{"compound": "AlGaCu2S4", "space_group": "I-42m", "method": "r2SCAN", "lowest ω_opt(Γ) (< 0 if imaginary) [cm-1]": 91.79, "direction-averaged lattice contribution to the thermal conductivity at 300 K [W/m·K]": 9.022, "Tr(κ_L)/3 at 300 K with zero isotopic mass variance [W/m·K]": 9.091}